Computed values

[r2SCAN meta-GGA] hexagonal Co6AgIr (space group P-6m2, No. 187), 1:1 superlattice (remark: doubtful: it includes the strain energy of another functional's geometry): heat of formation = 0.13 eV/atom